DFT results

| compound | case | theory | remark | BDE(0 K) [eV] |
|---|---|---|---|---|
| H atom loss from gaseous PH2(NCO) to form PH(NCO) | - | PBE0-D3(BJ)//ωB97X-D3(BJ) | not checked against measurements | 3.08 |
| dissociation of gaseous RuI(CO)2 into RuI(CO) and CO | - | B2GP-PLYP-D3(BJ)//ωB97X-D3(BJ) | not checked against measurements; a ground state's spin is unsure | 2.37 |
| gas-phase dissociation SiF3(OiPr) → SiF2(OiPr) + F | - | ωB97M-V//ωB97X-D3(BJ) | not checked against measurements | 7.06 |
| gas-phase dissociation SiH2(SMe2) → SiH(SMe2) + H | - | CCSD(T)//ωB97X-D3(BJ) | not checked against measurements | 3.24 |
| gas-phase dissociation MoCl(OMe) → Mo(OMe) + Cl | - | B2GP-PLYP-D3(BJ)//ωB97X-D3(BJ) | not checked against measurements | 4.37 |
| gas-phase dissociation Hf(NMe2)2(OEt) → Hf(NMe2)(OEt) + NMe2 | - | B2GP-PLYP-D3(BJ)//ωB97X-D3(BJ) | not checked against measurements | 3.75 |
| gas-phase dissociation GeCl2(NHMe2) → GeCl(NHMe2) + Cl | - | PBE0-D3(BJ)//ωB97X-D3(BJ) | not checked against measurements | 4.15 |
| the gas-phase dissociation AlI → Al + I | - | ωB97M-V//ωB97X-D3(BJ) | not checked against measurements | 3.69 |
| gas-phase dissociation BMe2(SMe) → BMe(SMe) + CH3 | - | ωB97M-V//ωB97X-D3(BJ) | not checked against measurements | 4.40 |
| H atom loss from gaseous Zr(O)H to form ZrO | - | CCSD(T)//ωB97X-D3(BJ) | not checked against measurements; some of this molecule's thresholds have a large triples correction; a ground state's spin is unsure | 2.69 |
| gas-phase dissociation 4-MeOC6H4NH2 → C7H7O (SMILES COc1cc[c]cc1) + NH2 | parent molecule: 4-methoxyaniline | ωB97M-V//ωB97X-D3(BJ) | not checked against measurements | 4.48 |
| reaction Ag(O2CH)(g) → Ag(g) + O2CH(g) | - | PBE0-D3(BJ)//ωB97X-D3(BJ) | not checked against measurements | 2.87 |
| Cl atom loss from gaseous ZrCl(OH)2 to form Zr(OH)2 | - | r²SCAN-D4//ωB97X-D3(BJ) | not checked against measurements; a ground state's spin is unsure | 5.46 |
| dissociation of gaseous Sb(OH)3 into Sb(OH)2 and OH | - | CCSD(T)//ωB97X-D3(BJ) | not checked against measurements | 3.92 |
| Cl atom loss from gaseous RuF3Cl to form RuF3 | - | B2GP-PLYP-D3(BJ)//ωB97X-D3(BJ) | not checked against measurements; a ground state's spin is unsure | 2.41 |
| gas-phase dissociation SiCl(OEt) → SiCl + OEt | - | ωB97M-V//ωB97X-D3(BJ) | not checked against measurements; a structure keeps a stray imaginary mode | 4.82 |
| the gas-phase dissociation SeCl(OiPr) → SeCl + OiPr | - | ωB97M-V//ωB97X-D3(BJ) | not checked against measurements | 2.36 |
| gas-phase dissociation BiMe3 → BiMe2 + CH3 | - | ωB97M-V//ωB97X-D3(BJ) | not checked against measurements | 2.18 |
| Cl atom loss from gaseous SbF2Cl to form SbF2 | - | r²SCAN-D4//ωB97X-D3(BJ) | not checked against measurements | 3.66 |
| Cl atom loss from gaseous AlCl3(CO) to form AlCl2(CO) | - | CCSD(T)//ωB97X-D3(BJ) | not checked against measurements | 5.16 |
| gas-phase dissociation SnMe2I → SnMe2 + I | - | PBE0-D3(BJ)//ωB97X-D3(BJ) | not checked against measurements | 1.97 |
| gas-phase dissociation LaMe → La + CH3 | - | CCSD(T)//ωB97X-D3(BJ) | not checked against measurements; spin-contaminated; an atom's spin-orbit lowering may be too small | 2.65 |
| the gas-phase dissociation ZnEtI → ZnI + C2H5 | - | r²SCAN-D4//ωB97X-D3(BJ) | not checked against measurements | 2.59 |
| Cl atom loss from gaseous TaH2Cl3 to form TaH2Cl2 | - | r²SCAN-D4//ωB97X-D3(BJ) | not checked against measurements | 4.34 |
| the gas-phase dissociation Ti(NEtMe)3 → Ti(NEtMe)2 + NEtMe | - | ωB97M-V//ωB97X-D3(BJ) | not checked against measurements | 3.51 |
| gas-phase dissociation SbH2(OMe) → SbH2 + OCH3 | - | B2GP-PLYP-D3(BJ)//ωB97X-D3(BJ) | not checked against measurements | 2.74 |
| the gas-phase dissociation 1-C4H8 → CH2CHCH2CH2 + H | parent molecule: 1-butene | r²SCAN-D4//ωB97X-D3(BJ) | not checked against measurements | 4.08 |
| gas-phase dissociation HfEt(NMe2)2 → Hf(NMe2)2 + C2H5 | - | ωB97M-V//ωB97X-D3(BJ) | not checked against measurements | 2.65 |
| gas-phase dissociation Mo(PhEt)(CO) → Mo(CO) + PhEt | PhEt: ethylbenzene | PBE0-D3(BJ)//ωB97X-D3(BJ) | not checked against measurements | 2.64 |
| gas-phase dissociation BeMe → Be + CH3 | - | ωB97M-V//ωB97X-D3(BJ) | not checked against measurements | 2.10 |
| Cl atom loss from gaseous SnCl4(OH2) to form SnCl3(OH2) | - | ωB97M-V//ωB97X-D3(BJ) | not checked against measurements | 3.47 |
| gas-phase dissociation GaMe2(StBu) → GaMe2 + StBu | - | ωB97M-V//ωB97X-D3(BJ) | not checked against measurements | 3.61 |